We ran HSE on CaZr4O9 (C2/m, No. 12) and found that its calculated direct band gap is 3.46 eV and its calculated electronic band gap Eg with SOC included is 3.46 eV.
When Rb2Ag2PdCl6 (C2/m, No. 12) is calculated with HSE, the calculated direct band gap is 2.91 eV and the calculated electronic band gap Eg with SOC included is 2.81 eV.
We ran HSE on Rb2Pu3ZrO12 (Cm) and found that its calculated direct band gap is 2.11 eV.
When RbNp2Br7 (Cmmm, No. 65) is calculated with r²SCAN+rVV10, the calculated direct band gap is 1.71 eV and the calculated electronic band gap Eg with SOC included is 1.59 eV.
We ran r²SCAN+U on CsKUF6 (P312) and found that its calculated direct band gap is 2.20 eV and its calculated electronic band gap Eg with SOC included is 1.82 eV.
When La6Sb4O12Te3 (Fd-3m, No. 227) is calculated with HSE, the calculated direct band gap is 1.12 eV, the calculated electronic band gap Eg with SOC included is 1.09 eV and the calculated minimum direct band gap with spin-orbit coupling is 1.09 eV.
We ran HSE on MgIn2Te4 (I-4, No. 82) and found that its calculated direct band gap is 2.03 eV, its calculated electronic band gap Eg with SOC included is 1.72 eV and its calculated minimum direct band gap with spin-orbit coupling is 1.72 eV.
We ran HSE on NaGd(SeO4)2 (P-1, No. 2) and found that its calculated direct band gap is 5.78 eV.
We ran r²SCAN+rVV10 on TlYIn2I6 (R3, No. 146) and found that its calculated direct band gap is 2.80 eV and its calculated electronic band gap Eg with SOC included is 2.47 eV.
We ran HSE on C4H5N5O2 (P21/c) and found that its calculated direct band gap is 5.25 eV and its calculated electronic band gap Eg with SOC included is 5.21 eV.
We ran HSE on LiAg2PdBr6 (P1) and found that its calculated direct band gap is 1.30 eV.
When C4H14N2O11S2U (C2/c) is calculated with HSE, the calculated direct band gap is 4.31 eV, the calculated electronic band gap Eg with SOC included is 4.06 eV and the calculated minimum direct band gap with spin-orbit coupling is 4.06 eV.
When Sr2Hf7O16 (R-3) is calculated with GW (G₀W₀@r²SCAN), the calculated direct band gap is 6.90 eV, the renormalisation factor Z at the valence-band maximum is 0.77, the quasiparticle residue at the bottom of the conduction band is 0.84, the calculated electronic band gap Eg with SOC included is 6.68 eV and the calculated minimum direct band gap with spin-orbit coupling is 6.89 eV.
When Na2TmYTe4 (P2/m, No. 10) is calculated with HSE (remark: 4f levels left out), the calculated direct band gap is 1.83 eV, the calculated electronic band gap Eg with SOC included is 1.53 eV and the calculated minimum direct band gap with spin-orbit coupling is 1.53 eV.
When RaNp(PO4)2 (C2/c, No. 15) is calculated with HSE, the calculated direct band gap is 3.84 eV.
We ran HSE on CuSe6F2 (P-1, No. 2) and found that its calculated direct band gap is 1.71 eV.